Task: estimate the r2SCAN with HSE06 band edges result for Ga2AsP (110) contacted by TiN (remark: this method failed a lab check: a barrier's change between two contacts on one III–V crystal; this method failed a lab check: a barrier's change between two nitrides or other such compounds on Si or Ge).
Answer: n-type Schottky barrier height 0.701 eV and p-type Schottky barrier height 1.11 eV

Q: What does r2SCAN+rVV10 with HSE06 band edges give for InSb (110) [F-43m] with a SiGe (110) [F-43m] overlayer?
A: The VBO (film − the substrate) is 0.428 eV.

Task: estimate the r²SCAN result for nickel containing dissolved lead at 400 kelvin.
Answer: free energy change per solute atom on segregation from the bulk to grain boundaries -1.07 eV, strongest segregation energy -1.44 eV and ΔV per solute atom 11.8 Å^3

Task: estimate the r2SCAN+rVV10 with HSE06 band edges result for WSe2 (0001) [P63/mmc] with a ZnGa2O4 (111) [Fd-3m] overlayer.
Answer: VBO (film − the substrate) -0.309 eV and CBO (film − the substrate) 2.69 eV

Q: What does HSE06 with spin–orbit coupling give for the junction between Ge and Al0.0625Ga0.9375As0.5P0.5 grown on GaAs(110)?
A: The VBO (first layer − the second layer) is 0.784 eV, the calculated energy gap of the first layer is 0.711 eV and the calculated energy gap of the second layer is 1.69 eV.

Task: estimate the r2SCAN+rVV10 with HSE06 band edges result for CuGaS2 (101) [I-42d] with a Be (0001) [P63/mmc] overlayer (remark: this method failed a lab check: a barrier's change between two metals on one substrate).
Answer: n-type Schottky barrier height 0.897 eV and p-type Schottky barrier height 1.29 eV

Q: What does r2SCAN+rVV10 give for BaO2 (001) [I4/mmm]/MgAl2O4 (100) [Fd-3m]?
A: The shortest interatomic distance across the interface is 1.83 Å.

Q: What does r2SCAN+rVV10 give for monolayer CaI2 stacked on monolayer GeH?
A: The binding energy between the layers is 6.19 meV/Å^2, the interlayer distance is 2.92 Å and the interface dipole is -0.0444 eV.

Q: What does HSE06 with spin–orbit coupling give for the junction between Al0.9375Ga0.0625P and Al0.375Ga0.625P grown on GaP(001)?
A: The CBO (second layer − the first layer) is 0.350 eV, the VBO (first layer − the second layer) is -0.338 eV, the calculated energy gap of the first layer is 2.20 eV and the calculated energy gap of the second layer is 2.21 eV.

Task: estimate the r²SCAN result for a-BO1.09N0.27/GaN (remark: a learned potential made the glass).
Answer: density of the dielectric 1.68 g/cm^3 and insulator's high-frequency relative permittivity ε∞ 2.23

Task: estimate the r2SCAN with HSE06 band edges result for CdS (0001) contacted by Ta (remark: this method failed a lab check: a barrier's change between two contacts on one III–V crystal; this method failed a lab check: a barrier's change between two nitrides or other such compounds on Si or Ge).
Answer: n-type Schottky barrier height 0.0201 eV and p-type Schottky barrier height 2.14 eV

Q: What does HSE06 with spin–orbit coupling give for Al0.4375Ga0.5625As0.625Sb0.375/In0.125Ga0.875As0.625Sb0.375 on InP(001)?
A: The CBO (second layer − the first layer) is -0.475 eV, the VBO (first layer − the second layer) is -0.202 eV, the calculated energy gap of the first layer is 1.27 eV and the calculated energy gap of the second layer is 0.596 eV.